Calculated properties

* O vacancy near the interface of amorphous Al2O3 on the (001) surface of bixbyite In2O3, 0.0 Å into the bixbyite In2O3 from interface 1, at a site bonded to 1 Al + 2 In: DFT-HSE06 (remark: one site in one model; a metastable level; not converged with the cell's size; this method missed its lab check) ε(+1/0) relative to the valence band maximum of bixbyite In2O3 1.95 eV, transition level below conduction band of bixbyite In2O3 (+1/0) 0.65 eV, trap energy ET − EV for the +1/0 transition, with respect to the a-Al2O3 valence band 2.12 eV, Ec − E(+1/0), amorphous Al2O3 3.32 eV